Computed values

LDA run on MgSnO2 in Imma finished: calculated smallest direct gap = 1.750 eV
r2SCAN run on delafossite YCuO2 in R-3m, at 1.5 GPa finished: calculated smallest direct gap = 2.992 eV
LDA run on trigonal In2AlN2As in P3m1 finished: formation energy = -0.3 eV/atom
PBEsol run on orthorhombic ordered In0.8Ga0.2Sb0.6P0.4 in Imm2 finished: volume = 29 Å³/atom